Calculated properties

polar orthorhombic HfO2 (space group Pca2_1) with 6.25% of the cations replaced by Al and 3.12% by Mo, stress-free, one quasi-random Hf29Al2MoO64 cell; r2SCAN+rVV10; density 10.047 g/cm³; effective polar phonon frequency 298 cm-1
cation-anion co-doped m-Hf0.5Zr0.5O2 (P21/c), Ta on 12.5% of cation sites, N on 6.25% of anion sites, stress-free, one quasi-random Hf14Zr14Ta4O60N4 cell; r2SCAN+rVV10; density 8.328 g/cm³; effective polar phonon frequency 350 cm-1
ZrO2 (polar orthorhombic Pca2₁) doped with Ca on 6.25% of the cation sublattice and charge-balanced by vacancies on 3.12% of O sites, (001) film at +2% biaxial strain, one quasi-random Zr30Ca2O62 cell; r2SCAN+rVV10 (remark: the polar phase is strongly distorted); density 5.634 g/cm³; effective polar phonon frequency 194 cm-1
solid W(C9H14Si)2 (C9H14Si has SMILES C[Si](C)(C)c1ccccc1), molecular crystal, space group P212121, 4 formula units per primitive cell, hypothetical packing copied from the Cr analogue; rev-vdW-DF2; density 1.747 g/cm³; shortest lattice constant 6.335 Å; middle lattice constant 16.891 Å; longest lattice constant 17.215 Å